{"formula": "IrAuSe2", "sg": "R-3m, #166", "xc": "r2SCAN with spin–orbit coupling", "remark": "The undoped crystal's own electrons and holes change the coefficient by 10 μV/K or more up to 10¹⁸ per cm³ at 600 K and up to 10¹⁹ at 900 K, and the second set's often at heavier doping and lower temperature too. Those values, of which some even have their sign reversed, hang on the gap, and on giving electrons and holes the same relaxation time. r2SCAN usually makes a gap too narrow. HSE06 gives these bands a gap of 1.40 eV", "undoped carriers of each sign (600 K) [per cm³]": 9.7e+16, "undoped carriers of each sign (900 K) [per cm³]": 2.2e+18}
{"formula": "CdCu2SiSe3S", "sg": "Cm, #8", "xc": "r2SCAN with spin–orbit coupling", "remark": "The undoped crystal's own electrons and holes change the coefficient by 10 μV/K or more up to 10¹⁸ per cm³ at 900 K, and the second set's often at heavier doping and lower temperature too. Those values hang on the gap, and on giving electrons and holes the same relaxation time. r2SCAN usually makes a gap too narrow. HSE06 gives these bands a gap of 1.64 eV", "undoped carriers of each sign (600 K) [per cm³]": 4.9e+15, "undoped carriers of each sign (900 K) [per cm³]": 2e+17}
{"formula": "Al2AuCuTe4", "sg": "I-4, #82", "xc": "HSE06 with spin–orbit coupling", "undoped carriers of each sign (900 K) [per cm³]": 8.6e+14}
{"formula": "SnBa2Te2S2", "sg": "P2_1/m, #11", "xc": "HSE06 with spin–orbit coupling", "undoped carriers of each sign (600 K) [per cm³]": 1.1e+14, "undoped carriers of each sign (900 K) [per cm³]": 1.5e+16}
{"formula": "InGa2N3", "sg": "Cc", "xc": "r2SCAN with spin–orbit coupling", "remark": "The undoped crystal's own electrons and holes change the coefficient by 10 μV/K or more up to 10¹⁸ per cm³ at 900 K, and the second set's often at heavier doping and lower temperature too. Those values hang on the gap, and on giving electrons and holes the same relaxation time. r2SCAN usually makes a gap too narrow. HSE06 gives these bands a gap of 1.92 eV", "undoped carriers of each sign (900 K) [per cm³]": 3.4e+16}
{"formula": "Bi4GeTe7", "sg": "P-3m1, #164", "xc": "HSE06 with spin–orbit coupling", "undoped carriers of each sign (300 K) [per cm³]": 1.4e+18, "undoped carriers of each sign (600 K) [per cm³]": 8.3e+18, "undoped carriers of each sign (900 K) [per cm³]": 2.6e+19}
{"formula": "ordered ZnSnSb0.5P1.5", "sg": "C2, #5", "xc": "HSE06 with spin–orbit coupling", "undoped carriers of each sign (600 K) [per cm³]": 5.7e+14, "undoped carriers of each sign (900 K) [per cm³]": 4e+16}
{"formula": "NiNaIO6", "sg": "P312, #149", "xc": "r2SCAN with spin–orbit coupling", "remark": "The holes are so heavy that they may hop rather than move in bands, which the calculation assumes", "undoped carriers of each sign (900 K) [per cm³]": 4.1e+16}
{"formula": "BiSe2", "sg": "C2/m", "xc": "HSE06 with spin–orbit coupling", "undoped carriers of each sign (300 K) [per cm³]": 1.2e+15, "undoped carriers of each sign (600 K) [per cm³]": 3.6e+17, "undoped carriers of each sign (900 K) [per cm³]": 3.5e+18}
{"formula": "LiTbGe", "sg": "P-62m", "xc": "r2SCAN with spin–orbit coupling", "remark": "The undoped crystal's own electrons and holes change the coefficient by 10 μV/K or more up to 10²⁰ per cm³ at 300 K, up to 10²⁰ at 600 K and up to 10²¹ at 900 K, and the second set's often at heavier doping and lower temperature too. Those values, of which some even have their sign reversed, hang on the overlap, and on giving electrons and holes the same relaxation time. r2SCAN can close a real gap. In the DFT code and without spin-orbit coupling, HSE06 gives these bands no gap", "undoped carriers of each sign (300 K) [per cm³]": 3.2e+19, "undoped carriers of each sign (600 K) [per cm³]": 6.9e+19, "undoped carriers of each sign (900 K) [per cm³]": 1.3e+20}
{"formula": "Ga2InSb3", "sg": "Cc, #9", "xc": "r2SCAN with spin–orbit coupling", "remark": "The undoped crystal's own electrons and holes change the coefficient by 10 μV/K or more up to 10¹⁸ per cm³ at 300 K, up to 10¹⁹ at 600 K and up to 10¹⁹ at 900 K, and the second set's often at heavier doping and lower temperature too. Those values, of which some even have their sign reversed, hang on the gap, and on giving electrons and holes the same relaxation time. r2SCAN usually makes a gap too narrow. HSE06 gives these bands a gap of 0.40 eV", "undoped carriers of each sign (300 K) [per cm³]": 5.5e+16, "undoped carriers of each sign (600 K) [per cm³]": 5.9e+17, "undoped carriers of each sign (900 K) [per cm³]": 2.9e+18}
{"formula": "In4GeSb2Te", "sg": "I-42m, #121", "xc": "r2SCAN with spin–orbit coupling", "remark": "The undoped crystal's own electrons and holes change the coefficient by 10 μV/K or more up to 10¹⁹ per cm³ at 300 K, up to 10¹⁹ at 600 K and up to 10¹⁹ at 900 K, and the second set's often at heavier doping and lower temperature too. Those values, of which some even have their sign reversed, hang on the gap, and on giving electrons and holes the same relaxation time. r2SCAN usually makes a gap too narrow. HSE06 gives these bands a gap of 0.22 eV", "undoped carriers of each sign (300 K) [per cm³]": 2.5e+17, "undoped carriers of each sign (600 K) [per cm³]": 1.3e+18, "undoped carriers of each sign (900 K) [per cm³]": 3.6e+18}
{"formula": "SrH2", "sg": "P63/mmc", "xc": "r2SCAN with spin–orbit coupling", "undoped carriers of each sign (900 K) [per cm³]": 8.1e+14}
{"formula": "SnInTe", "sg": "R-3m, #166", "xc": "HSE06 with spin–orbit coupling", "undoped carriers of each sign (300 K) [per cm³]": 1.6e+16, "undoped carriers of each sign (600 K) [per cm³]": 4.5e+17, "undoped carriers of each sign (900 K) [per cm³]": 2.2e+18}
{"formula": "RuSbS", "sg": "P21/c", "xc": "r2SCAN with spin–orbit coupling", "remark": "The undoped crystal's own electrons and holes change the coefficient by 10 μV/K or more up to 10¹⁹ per cm³ at 900 K, and the second set's often at heavier doping and lower temperature too. Those values hang on the gap, and on giving electrons and holes the same relaxation time. r2SCAN usually makes a gap too narrow. HSE06 gives these bands a gap of 1.49 eV", "undoped carriers of each sign (600 K) [per cm³]": 1.4e+16, "undoped carriers of each sign (900 K) [per cm³]": 1e+18}
{"formula": "GaY3C", "sg": "Pm-3m, #221", "xc": "HSE06 with spin–orbit coupling", "undoped carriers of each sign (300 K) [per cm³]": 6.6e+19, "undoped carriers of each sign (600 K) [per cm³]": 1e+20, "undoped carriers of each sign (900 K) [per cm³]": 1.7e+20}
{"formula": "Cu3POSe3", "sg": "Cm, #8", "xc": "r2SCAN with spin–orbit coupling", "remark": "The undoped crystal's own electrons and holes change the coefficient by 10 μV/K or more up to 10¹⁸ per cm³ at 600 K and up to 10¹⁹ at 900 K, and the second set's often at heavier doping and lower temperature too. Those values, of which some even have their sign reversed, hang on the gap, and on giving electrons and holes the same relaxation time. r2SCAN usually makes a gap too narrow. HSE06 gives these bands a gap of 1.28 eV", "undoped carriers of each sign (300 K) [per cm³]": 5.2e+14, "undoped carriers of each sign (600 K) [per cm³]": 2.1e+17, "undoped carriers of each sign (900 K) [per cm³]": 2.5e+18}
{"formula": "Bi2Te3 (bismuth telluride)", "sg": "C2/m, #12", "xc": "HSE06 with spin–orbit coupling", "undoped carriers of each sign (300 K) [per cm³]": 5.4e+17, "undoped carriers of each sign (600 K) [per cm³]": 8.3e+18, "undoped carriers of each sign (900 K) [per cm³]": 3e+19}
{"formula": "KC3O3", "sg": "Fddd, #70", "xc": "r2SCAN with spin–orbit coupling", "remark": "The undoped crystal's own electrons and holes change the coefficient by 10 μV/K or more up to 10¹⁸ per cm³ at 900 K, and the second set's often at heavier doping and lower temperature too. Those values hang on the gap, and on giving electrons and holes the same relaxation time. r2SCAN usually makes a gap too narrow. HSE06 gives these bands a gap of 1.79 eV; The holes are so heavy that they may hop rather than move in bands, which the calculation assumes", "undoped carriers of each sign (900 K) [per cm³]": 3.8e+17}
{"formula": "MoCu2O4", "sg": "Fd-3m, #227", "xc": "HSE06 with spin–orbit coupling", "undoped carriers of each sign (900 K) [per cm³]": 8.9e+15}
{"formula": "ScCuOSe", "sg": "P4/nmm, #129", "xc": "r2SCAN with spin–orbit coupling", "undoped carriers of each sign (900 K) [per cm³]": 7.7e+16}
{"formula": "Ni4TiZr2Sb4", "sg": "I-42m, #121", "xc": "r2SCAN with spin–orbit coupling", "remark": "The undoped crystal's own electrons and holes change the coefficient by 10 μV/K or more up to 10¹⁸ per cm³ at 600 K and up to 10¹⁹ at 900 K, and the second set's often at heavier doping and lower temperature too. Those values, of which some even have their sign reversed, hang on the gap, and on giving electrons and holes the same relaxation time. HSE06 gives these bands a gap of 0.69 eV", "undoped carriers of each sign (300 K) [per cm³]": 3.3e+14, "undoped carriers of each sign (600 K) [per cm³]": 4.3e+17, "undoped carriers of each sign (900 K) [per cm³]": 7.1e+18}
{"formula": "Ir4YB4", "sg": "P4_2/n, #86", "xc": "r2SCAN with spin–orbit coupling", "remark": "The undoped crystal's own electrons and holes change the coefficient by 10 μV/K or more up to 10²¹ per cm³ at 300 K, up to 10²¹ at 600 K and up to 10²¹ at 900 K, and the second set's often at heavier doping and lower temperature too. Those values hang on the overlap, and on giving electrons and holes the same relaxation time. r2SCAN can close a real gap. HSE06 gives these bands no gap", "undoped carriers of each sign (300 K) [per cm³]": 3.4e+21, "undoped carriers of each sign (600 K) [per cm³]": 3.4e+21, "undoped carriers of each sign (900 K) [per cm³]": 3.4e+21}
{"formula": "Sn3SeS3", "sg": "P2_1/m, #11", "xc": "r2SCAN with spin–orbit coupling", "remark": "The undoped crystal's own electrons and holes change the coefficient by 10 μV/K or more up to 10¹⁹ per cm³ at 300 K, up to 10²⁰ at 600 K and up to 10²⁰ at 900 K, and the second set's often at heavier doping and lower temperature too. Those values, of which some even have their sign reversed, hang on the overlap, and on giving electrons and holes the same relaxation time. r2SCAN can close a real gap. HSE06 gives these bands a gap of 0.20 eV", "undoped carriers of each sign (300 K) [per cm³]": 1e+19, "undoped carriers of each sign (600 K) [per cm³]": 3.6e+19, "undoped carriers of each sign (900 K) [per cm³]": 8e+19}